First-principles data

Task: estimate the r²SCAN result for CsRh3Pb5 (P6/mmm).
Answer: formation enthalpy -0.2 eV/atom